Simulation summary

## clean Si(001)-2×1, band of the antisymmetric deformation of SiH3 bonded to Si (2 modes per cell) at the reacting site after the step SiH4(g) → SiH3* + H* (at the two atoms of one dimer (bare Si and bare Si)), 2.4 nm² cell
rev-vdW-DF2 results
remark: the product may have lower forms
ω_harm (intensity-weighted mean): 906 cm^-1

## amorphous SiO2 surface carrying 4.1 × 10¹⁴ OH/cm², band of the antisymmetric Mo-O stretch of O bonded to Mo and Si (mixed with the Si-O stretch of OH bonded to Si; one mode per cell) at the reacting site after the step O-H* + O-MoCl4* → (O)2MoCl3* + HCl (earlier: MoCl5 binds at O-H and loses Cl as HCl), 1.5 nm² cell
GGA-PBEsol results
remark: such values missed their lab check in r2SCAN+rVV10; one small patch, and a learned potential made the glass; the product may have lower forms
ν̃_harm: 948 cm^-1